DFT results

We ran PET-OMat-S+D3(BJ) (machine-learned potential) on Ti3Si4C7 in R3m and found that its Hill shear modulus is 68.89 GPa, its VRH Young's modulus is 184.0 GPa, its elastic tensor component C11 is 351.7 GPa, its elastic tensor component C12 is 111.9 GPa, its elastic tensor component C13 is 89.08 GPa and its elastic tensor component C33 is 397.3 GPa.

We ran r2SCAN meta-GGA on HfTaAu in P4/nmm and found that its a is 3.466 Å, its c is 9.422 Å, its density ρ is 16.33 g cm⁻³, its average nearest-neighbor distance ⟨d_NN⟩ is 2.838 Å and its minimum atomic pair distance r_min is 2.827 Å.

When the (0 1 0) surface plane of BiRhCa in Pnma (d_slab = 4.7 Å) is calculated with r2SCAN meta-GGA, the average nearest-neighbor distance ⟨d_NN⟩ is 2.677 Å, the vertical distance between the film's topmost and bottommost nuclei is 3.079 Å and the minimum atomic pair distance r_min is 2.669 Å.

When Nb2HgTl5S8 in I-4m2 (well-separated dopants) is calculated with HSE06 hybrid DFT (remark: doubtful: it includes the strain energy of another functional's geometry), the energy change ΔE on forming the pair from isolated defects is -0.724 eV.

We ran BEEF-vdW on a (010) film of NbTa2AsP2 (thickness ≈ 15 Å, indexed as {10-10} in the underlying hexagonal cell) and found that its calculated energy gap is 0.00 eV.

When a neutral Se antisite on the S site (next to 2 Hf and 1 Ti) in a sheet of TiHf2S4Se2 (27-atom cell, chemical potentials of the pure elements) is calculated with DFT (PBEsol), the defect formation enthalpy ΔH_f is 0.43 eV.

We ran MACE-MPA-0 (machine-learned potential) on a neutral native P interstitial in ordered In0.375Al0.625P0.125As0.875 in Cm (48-atom cell, chemical potentials of the pure elements) and found that its defect formation enthalpy ΔH_f is 2.01 eV.

When the (11-20) surface plane of NbAlC2 in R-3m (d_slab = 9.3 Å) is calculated with HSE06 hybrid DFT, the calculated energy gap is 0.00 eV.

We ran GAM on a neutral vacant Sc site (13-fold site) in Sn2Ni3Sc2 in R3m (28-atom host supercell) and found that its density of electronic states g(E) within roughly 0.4 eV on either side of the Fermi level is 0.720 states/eV per atom.

We ran DFT (PBEsol) on ordered Sn0.25Ge0.5Si0.25S2 in P-4 and found that its density ρ is 3.161 g cm⁻³, its average nearest-neighbor distance ⟨d_NN⟩ is 2.208 Å, its a is 5.592 Å, its c is 9.213 Å and its S–neighbour distance averaged over the 2 closest atoms is 2.258 Å.

We ran DFT (PBEsol) on a neutral Al-on-As antisite (site 2 of 2) in Al4PAs3 in I-42m (64-atom cell, from the pure elements) and found that its defect formation enthalpy ΔH_f is 3.87 eV.

When ordered NiNb2S4Te0.5Se1.5 in P1 is calculated with rVV10, the atomic volume is 20.8 Å3/atom.

We ran DFT (PBEsol) on ordered AgTe0.5S0.5 in Pc and found that its a is 4.159 Å, its unit-cell edge length b is 5.460 Å and its c is 8.602 Å.

When a neutral vacant Fe site in FeSb2O6 in P42/mnm (36-atom host supercell) is calculated with optPBE-vdW, the density of electronic states g(E) within roughly 0.4 eV on either side of the Fermi level is 0.215 states/eV per atom, the DOS spin polarization near E_F is -40.06 %, the total magnetization of the cell is 11.05 μB and the maximum local spin moment is 3.872 μB.

We ran r2SCAN meta-GGA on a Sb-on-P substitution (site 2 of 2) in GaBP2 in Pmc21 (1/16 substitution) and found that its a is 3.495 Å, its unit-cell edge length b is 6.228 Å, its c is 5.878 Å, its doped-site bond distance d_avg, averaged over the 2 nearest neighbours is 2.242 Å and its relative change in volume per atom is 2.488 %.

We ran HSE06 hybrid DFT on a neutral Ta vacancy (site 2 of 2) in ZrTa3C4 in Pmmm (32-atom cell) and found that its density of electronic states g(E) within roughly 0.4 eV on either side of the Fermi level is 0.196 states/eV per atom.

When a (100) film of Ga3ZnCa (≈8 Å thick, Ca → Sr substitution at the outermost Ca sites) is calculated with HSE06 hybrid DFT (remark: doubtful), the density of electronic states g(E) within roughly 0.2 eV on either side of the Fermi level is 0.377 states/eV per atom.

When PtMn3S8 in R-3m is calculated with HISS, the total magnetic moment per atom is 0.75 Bohr magnetons per atom.

We ran PBEsol+DMFT on the (0 0 1) surface plane of TiZrSi in I4/mmm (d_slab = 7.3 Å) and found that its largest persistent d-electron local moment in the paramagnet is 0.286 μB, its largest unscreened (instantaneous) d-shell local moment is 1.643 μB and its mass enhancement m*/m is 1.174.

When the (1 0 1) surface plane of MoW5 in P4/mmm (d_slab = 12.0 Å) is calculated with HSE06 hybrid DFT, the calculated energy gap is 0.00 eV.

When a neutral Au-on-Cu antisite in Pd5Au2Cu in Pbam (32-atom cell) is calculated with HSE06 hybrid DFT, the density of electronic states g(E) within roughly 0.4 eV on either side of the Fermi level is 0.569 states/eV per atom.

We ran HSE06 hybrid DFT on the (110) surface of Zr3Fe2Ir in P4/mmm (9.0 Å film) and found that its total magnetic moment per atom is 0.51 Bohr magnetons per atom.

We ran SevenNet-0 (machine-learned potential) on CoRh2SeS3 in R-3m and found that its atomic volume is 17.0 Å3/atom.

When a Zr-on-Ta substitution (site 2 of 3) in Al2Ta5TiC4 in P-3m1 (1/20 substitution) is calculated with r2SCAN+SOC, the density of electronic states g(E) within roughly 0.4 eV on either side of the Fermi level is 0.262 states/eV per atom.